Beryllium incorporated on the carbon sublattice (BeC) in 4H-carborundum (at a cubic (k) C lattice site, total spin moment 2 μB in the 0 charge state and 1 μB in the -1 charge state) was studied in DD-r²SCAN (remark: the same atoms are lower as another defect; the spin is unsure), where its mass-weighted displacement ΔQ between charge states 0 and -1 equals 1.08 amu^½ Å and its largest atomic displacement between the 0 and -1 charge states equals 0.09 angstrom.
Within HSE06, H interstitial near the amorphous Al2O3/amorphous InGaZnO4 interface (host a-InGaZnO4, depth from interface 1: 4.5 Å, bonded neighbors: 1 O at q = +1, 1 Ga at q = -1) (remark: one site in one model; one charge is only metastable; the glass itself may hold the carrier; its depth differs with its charge; this method missed its lab check; includes rebonding) is found to have a mass-weighted displacement ΔQ between charge states +1 and -1 of 17.1 amu^½ Å.